Calculated properties

AlN (P6_3mc), cleavage fracture on (01-12) planes, wurtzite structure, a corrugated cut whose sides interlock by 0.61 Å, with N outermost on both sides / r2SCAN / longitudinal elastic stiffness along the plane's normal: 376 GPa
BN (F-43m), in tension along [111], other stresses relaxed / r2SCAN / Young's modulus (at small strain): 996 GPa
InAl7N8 (Cm), H_i, an ordered alloy, in the growth that favours it most, with chemical potentials relative to the elements of -0.71 eV for H / r2SCAN with HSE06 band edges (remark: a lower state may be missing; not checked against measurements) / formation energy with Fermi level at valence band top (charge +1): -0.92 eV / formation energy with Fermi level at valence band top (charge -1): 5.50 eV / formation energy with Fermi level in mid gap: 1.35 eV
gas-phase dissociative electron attachment e⁻ + SiH3(NMe2) → SiH2(NMe2)⁻ + H / CCSD(T)//ωB97X-D3(BJ) (remark: not checked against measurements) / thermochemical threshold energy at 0 K: 2.66 eV